| compound | system | theory | remark | result |
|---|---|---|---|---|
| gaseous SbHBr2 | name: dibromohydridoantimony | ωB97M-V//ωB97X-D3(BJ) | - | Sb 5p contribution to the orbital occupied by the extra electron at the optimized anion geometry 80 %; Br 4p contribution to the orbital occupied by the extra electron at the optimized anion geometry 19 %; root-mean-square radius of the excess electron's orbital at the optimized anion geometry 2.0 Å |
| gaseous Sb(CF3)Cl2 | name: dichloro(trifluoromethyl)antimony | ωB97M-V//ωB97X-D3(BJ) | - | Sb 5p contribution to the orbital occupied by the extra electron at the optimized anion geometry 76 %; Cl 3p contribution to the orbital occupied by the extra electron at the optimized anion geometry 20 %; root-mean-square radius of the excess electron's orbital at the optimized anion geometry 1.9 Å |
| gaseous SbH2Cl | name: chlorodihydridoantimony | ωB97M-V//ωB97X-D3(BJ) | - | Sb 5p contribution to the orbital occupied by the extra electron at the optimized anion geometry 73 %; Cl 3p contribution to the orbital occupied by the extra electron at the optimized anion geometry 22 %; root-mean-square radius of the excess electron's orbital at the optimized anion geometry 2.2 Å |
| gaseous Sb(OMe) | name: methoxoantimony | ωB97M-V//ωB97X-D3(BJ) | - | Sb 5p contribution to the orbital occupied by the extra electron at the optimized anion geometry 96 %; root-mean-square radius of the excess electron's orbital at the optimized anion geometry 2.0 Å |
| gaseous Sb2 | name: diantimony | ωB97M-V//ωB97X-D3(BJ) | - | Sb 5p contribution to the orbital occupied by the extra electron at the optimized anion geometry 98 %; root-mean-square radius of the excess electron's orbital at the optimized anion geometry 2.4 Å |
| gaseous Sb(SiMe3)3 | name: tris(trimethylsilyl)antimony | ωB97M-V//ωB97X-D3(BJ) | the ion is at best metastable | Sb 5p contribution to the orbital occupied by the extra electron at the optimized anion geometry 36 %; Si 3p contribution to the orbital occupied by the extra electron at the optimized anion geometry 29 %; Si 3s contribution to the orbital occupied by the extra electron at the optimized anion geometry 15 %; C 2p contribution to the orbital occupied by the extra electron at the optimized anion geometry 5 %; H 1s contribution to the orbital occupied by the extra electron at the optimized anion geometry 5 %; residual weight of the relaxed anion's extra-electron orbital after projecting out the occupied free-atom shells 6 % |